Computed values

crystal	space group	case	theory	result
NdScTe2	R-3m	-	r²SCAN	E_f -1.46 eV atom⁻¹
Cu4GeO4	I41/a	temperature: 300	Boltzmann equation in PET-MAD, on a structure that the potential relaxed and DFT didn't	direction-averaged lattice thermal conductivity at 300 K from the phonon BTE with a machine-learning interatomic potential 2.79 W/m·K; highest principal lattice thermal conductivity at 300 K from the Peierls–Boltzmann equation with a machine-learned force field 3.47 W/m·K; phonon thermal conductivity κ_ph in the direction where it is lowest, from the Boltzmann equation with an ML potential at 300 K 1.43 W/m·K; ratio of maximum to minimum directional lattice thermal conductivity at 300 K from the Boltzmann transport equation with a machine learning interatomic potential 2.43; κ_L,avg (300 K, isotopically pure, BTE, MLIP) 2.81 W/m·K; average phonon linewidth-to-frequency ratio at 300 K from the Boltzmann transport equation with a machine-learned interatomic potential 2.74 %
LiGaTi2O6	P1	-	r²SCAN	calculated band-gap energy 3.19 eV
Lu2Pb4O7	P-42m	-	r²SCAN	average volume per atom 18.7 Å3/atom
BaGe2PN5	P2_12_12_1	gap: HSE06	the Bethe-Salpeter equation (on r2SCAN's bands)	Bethe-Salpeter binding energy E_b of the first singlet exciton 0.209 eV; energy spacing from the lowest singlet exciton (S_1) to the first nondark one 209 meV
CdAs2	I4_122	temperature: 300	Boltzmann equation in PET-MAD, on a structure that the potential relaxed and DFT didn't	direction-averaged lattice thermal conductivity at 300 K from the phonon BTE with a machine-learning interatomic potential 3.10 W/m·K; highest principal lattice thermal conductivity at 300 K from the Peierls–Boltzmann equation with a machine-learned force field 4.23 W/m·K; phonon thermal conductivity κ_ph in the direction where it is lowest, from the Boltzmann equation with an ML potential at 300 K 2.53 W/m·K; ratio of maximum to minimum directional lattice thermal conductivity at 300 K from the Boltzmann transport equation with a machine learning interatomic potential 1.67; κ_L,avg (300 K, isotopically pure, BTE, MLIP) 3.12 W/m·K; average phonon linewidth-to-frequency ratio at 300 K from the Boltzmann transport equation with a machine-learned interatomic potential 1.94 %
BiCdYBaLi5Sb3	P3m1	temperature: 300	r²SCAN	lattice thermal conductivity κ_L in the c direction at 300 K from the phonon BTE with the r2SCAN functional 0.79 W/m·K
Pd3SrO4	Pm-3n	-	r²SCAN	ρ 7.83 g cm⁻³; ΔE vs. competing phases -87 meV/atom; crystal binding energy relative to isolated atoms 4.48 eV atom⁻¹; density of states at the Fermi level 0.14 per eV per atom